Simulation summary

| formula | space group | system | theory | remark | log10 of the solubility in He atoms per host atom (100 °C) | log10 of the solubility in He atoms per host atom (400 °C) | log10 of the solubility in He atoms per host atom (800 °C) |
|---|---|---|---|---|---|---|---|
| CoSi | P213 | interstitial He, under 1 bar of He, if no compound forms | r2SCAN+rVV10 on rescaled r2SCAN geometries | not checked against measurements | -88.8 | -51.9 | -34.8 |